Computed values

Task: estimate the HSEsol result for PbSnTeSe in R3m.
Answer: atomic volume 30 Å^3/atom

Q: What does r²SCAN give for Ag2 S3 in No. 43?
A: The atomic volume is 24 Å^3/atom.